Computed values

* Ti₁ on H-passivated diamond(111) (one H per top C atom): rev-vdW-DF2 (remark: the same calculation in r2SCAN+rVV10 missed its lab check on barriers; a barrier under about 0.01 eV isn't resolved) lowest hopping diffusion barrier 0.005 eV
* individual tungsten adatom on a two-monolayer pseudomorphic copper film on Ir(111): r²SCAN+rVV10 (remark: not checked against measurements; the adatom is metastable, as it's lower once it enters or rearranges the surface; it may sink or react before it hops; it's partly embedded in the top layer; functionals disagree on its spin; the added element's arrangement is assumed) lowest hopping diffusion barrier 0.448 eV
* Pb/Pt(111) (single adatom): r²SCAN+rVV10 (remark: this method missed its lab check on barriers; the program warned about an electronic state) lowest hopping diffusion barrier 0.140 eV
* one Co adatom on strained Ni(111) (ε$_{xx}$ = ε$_{yy}$ = +1.5%): RPBE (remark: not checked against measurements) lowest hopping diffusion barrier 0.101 eV
* individual cobalt adatom on a two-monolayer pseudomorphic ruthenium film on Cu(111): RPBE (remark: not checked against measurements; the adatom is partly embedded, or the surface buckles under it; probably depends on the cell's size; the added element's arrangement is assumed) lowest hopping diffusion barrier 0.859 eV, energy barrier for the exchange mechanism with a surface atom 1.396 eV
* a single W adatom on Mo(110) with Ru in a quarter of its top layer: DFT-PBEsol (remark: not checked against measurements; the added element's arrangement is assumed) lowest hopping diffusion barrier 1.214 eV, energy barrier for the exchange mechanism with a surface atom 1.699 eV
* Fe/Ag(100) (single adatom): RPBE (remark: the same calculation in r2SCAN+rVV10 missed its lab check on barriers) lowest hopping diffusion barrier 0.580 eV, energy barrier for the exchange mechanism with a surface atom 0.268 eV
* atomic F on a single HfSe$_{2}$ sheet (1T polytype, isolated adatom): HSE06//r²SCAN+rVV10 (remark: the same calculation in r2SCAN+rVV10 missed its lab check on barriers; the program warned about an electronic state; may depend on the cell and k-mesh) lowest hopping diffusion barrier 0.878 eV
* single Pd adatom on bare CoSi2(111), ending in a Si-Co-Si trilayer: rev-vdW-DF2 (remark: the same calculation in r2SCAN+rVV10 missed its lab check on barriers) lowest hopping diffusion barrier 1.004 eV
* single Mn adatom on clean MgO(100): DFT-PBEsol (remark: the same calculation in r2SCAN+rVV10 missed its lab check on barriers) lowest hopping diffusion barrier 0.519 eV
* N/Rh(110) (single adatom): RPBE (remark: the same calculation in r2SCAN+rVV10 missed its lab check on barriers) lowest hopping diffusion barrier 0.700 eV
* single Zr adatom on clean InP(110): r²SCAN+rVV10 (remark: this method missed its lab check on barriers; the adatom is metastable, as it's lower once it enters or rearranges the surface; it may sink or react before it hops; it lies within the top layers, so is no ordinary adatom) lowest hopping diffusion barrier 1.578 eV
* a single Co adatom on Ru(0001) with Cr in a quarter of its top layer: r²SCAN+rVV10 (remark: not checked against measurements; the added element's arrangement is assumed) lowest hopping diffusion barrier 0.468 eV
* a single Co adatom on Ti(0001) under 1.5% of biaxial tension: DFT-PBEsol (remark: not checked against measurements; the adatom is metastable, as it's lower once it enters or rearranges the surface; functionals disagree on its spin) lowest hopping diffusion barrier 0.271 eV, energy barrier for the exchange mechanism with a surface atom 0.829 eV
* C/Al(110) (single adatom): r²SCAN+rVV10 (remark: this method missed its lab check on barriers) lowest hopping diffusion barrier 0.585 eV, second-lowest directional hopping barrier for surface diffusion 0.701 eV
* single Sn adatom on 4H-SiC(0001), with one H on each top Si atom: r²SCAN+rVV10 (remark: this method missed its lab check on barriers) lowest hopping diffusion barrier 0.155 eV
* lone gold adatom on monolayer MoTe$_{2}$: r²SCAN+rVV10 (remark: this method missed its lab check on barriers) lowest hopping diffusion barrier 0.152 eV
* atomic Ta on a single ZrS$_{2}$ sheet (1T polytype, isolated adatom): r²SCAN+rVV10 (remark: this method missed its lab check on barriers; may depend on the cell and k-mesh) lowest hopping diffusion barrier 1.111 eV
* one Mn adatom on strained Ta(110) (ε$_{xx}$ = ε$_{yy}$ = +3%): RPBE (remark: not checked against measurements) lowest hopping diffusion barrier 0.381 eV
* single Al adatom on monolayer h-BN under 1.5% of biaxial tension: rev-vdW-DF2 (remark: the same calculation in r2SCAN+rVV10 missed its lab check on barriers) lowest hopping diffusion barrier 0.045 eV
* single Au atom adsorbed on Si(111) with a monolayer of Cl (one atop each top-layer Si atom): DFT-PBEsol (remark: the same calculation in r2SCAN+rVV10 missed its lab check on barriers; the adatom is metastable, as it's lower once it enters or rearranges the surface) lowest hopping diffusion barrier 0.310 eV